Simulation summary

[RPBE on r²SCAN geometries] P on Ni's site in amorphous Ni50Ta50, mean over sites (remark: the same calculation in r2SCAN missed its lab check; a learned potential made the glass; only 2 sites gave a value; sites were chosen for an easy hop of the host's atom): vacancy-assisted diffusion activation energy measured from the Ni self-diffusion value (difference of migration barriers, less the binding to the vacancy) = -0.71 eV
[r2SCAN meta-GGA] Sb_Ni substitutional defect in amorphous Ni₆₀Nb₄₀, mean value over the sites sampled (remark: this method missed its lab check; a learned potential made the glass; only 2 sites gave a value; sites were chosen for an easy hop of the host's atom): vacancy-assisted diffusion activation energy measured from the Ni self-diffusion value (difference of migration barriers, less the binding to the vacancy) = -0.63 eV
[PBEsol on r²SCAN geometries] Ge_Ni substitutional defect in amorphous Ni₆₀Nb₄₀, mean value over the sites sampled (remark: the same calculation in r2SCAN missed its lab check; a learned potential made the glass; only 2 sites gave a value; sites were chosen for an easy hop of the host's atom): vacancy-assisted diffusion activation energy measured from the Ni self-diffusion value (difference of migration barriers, less the binding to the vacancy) = -0.36 eV